First-principles data

formula; case; functional; remark; segregation energy relative to a substitutional site in bulk Ru (negative = favorable segregation) [eV]
Ni at the [12̄10](101̄1) STGB in hcp Ru (tilt axis [12̄10], boundary plane (101̄1)); substitutional at the most open Ru site, one solute per 0.66 nm²; r2SCAN; this method missed its lab check; 0.10